DFT results

We ran r2SCAN+U on TiSbO2 in #15 and found that its density is 5.08 g/cm³, its energy above competing phases is 54 meV/atom and its states at Fermi level is 0.01 per eV per atom.

We ran r²SCAN on the (331) surface of Mg3Co2Ru in Fd-3m and found that its surface energy is 1.41 J/m2.

When CaCoC in #131 is calculated with r²SCAN, the volume is 16.3 Å³/atom.

We ran r²SCAN on CsSnI3 in Pnma and found that its bulk modulus is 16 GPa.